Calculated properties

Formula & Symmetry & Case & Method & Remark & Result \\
\hline
Hf$_{6}$NbC$_{4}$N$_{3}$ & Cm, No. 8 & neutral carbon vacancy (V$_\text{C}$) (site 3 of 4), pure-element reservoirs, 42-atom supercell & HSE & doubtful: it includes the strain energy of another functional's geometry & formation energy 1.40 eV \\
Ba2SrS3 & P-3m1 & (10-10) surface, 3.8 Å film & SCAN & - & electron affinity 1.73 eV \\
AgGeSiP$_{3}$ & Cm, No. 8 & - & r2SCAN+SOC & doubtful: it includes the strain energy of another functional's geometry & formation energy -0.08 eV per atom \\
Sc3Cu2Ga3 & Cmcm & Sn substituting for Ga (10-fold site), 1 in 18 & BEEF-vdW & - & density of states within about 0.4 eV of the Fermi level 0.692 states/eV per atom \\